formula & space group & method & remark & net magnetic moment [μB per atom] \\
\hline
W3Si2O13 & P1 & r2SCAN+U & - & 0.00 \\
intermetallic Nd₃ScBi₅ & P6₃/mcm & r2SCAN+rVV10 & 4f moments left out & 0.00 \\
Nb₄V₂B₆C₃ & C2/m & DFT-r2SCAN & - & 0.00 \\
iron beryllium germanide FeBeGe & I4mm & DFT-PBEsol & - & 0.00 \\
LaBe2C2 & P4/mbm & DFT-r2SCAN & the magnetic order is undecided & 0.09 \\
ZnGe2Se & Pmn21 & DFT-HSE06 & - & 0.00 \\
CuPd2Ir3O6 & P-3m1 & DFT-r2SCAN & - & 0.00 \\
NaPrP2S6 & P21/c & DFT-r2SCAN & 4f moments left out & 0.00 \\
potassium carbide KC₄ & Immm & r2SCAN+rVV10 & - & 0.00 \\
Bi₂OS₂ & P4/nmm & DFT-r2SCAN & - & 0.00 \\
Cs₂Hf₃Ge₃WO₁₆ & Cm & r2SCANh & - & 0.00 \\
dinickel orthosilicate spinel & - & r2SCAN+U & - & 0.00 \\
magnesium titanium nitride MgTi₂N₃ & Fddd & DFT-r2SCAN & - & 0.00 \\
MgAlSbTe & Pmn2₁ & r2SCAN+rVV10 & - & 0.00 \\
hafnium gallium tin carbide Hf₄GaSnC₂ & P6̄m2 & DFT-PBEsol & - & 0.00 \\
Lu5In5Te8Se2 & R3m & DFT-r2SCAN & - & 0.00 \\
BaCaTaN3 & P21/c & DFT-r2SCAN & - & 0.00 \\
Pb₄GeTe₅ & R3m & DFT-r2SCAN & - & 0.00 \\
MgAl₂SiAs₄ & Cmcm & DFT-r2SCAN & - & 0.00 \\
CsAlSeS & P2₁/c & DFT-r2SCAN & - & 0.00 \\
ordered MgSe₀.₅S₀.₅ & P4̄m2 & HSEsol & - & 0.00 \\
lanthanum iridium oxide La₄Ir₆O₁₉ & I23 & DFT-PBEsol & the magnetic order is undecided & 0.02 \\
strontium gold oxide SrAu₂O₄ & I4₁/a & DFT-r2SCAN & - & 0.00 \\
gold gallium telluride AuGa₅Te₈ & P4̄2m & r2SCAN+rVV10 & - & 0.00 \\